First-principles data

Task: estimate the vdW-DF3-opt1 result for BaLaSr₂Zn (Cmcm) (remark: doubtful: it includes the strain energy of another functional's geometry).
Answer: energy of mixing from Ba2Sr2Zn and La2Sr2Zn in the I4/mmm structure 35.68 meV/atom